{"compound": "Sc₂Ti₃Ir", "space_group": "R3̄m, #166", "method": "PBEsol", "net magnetization [μ_B/atom]": 0.4}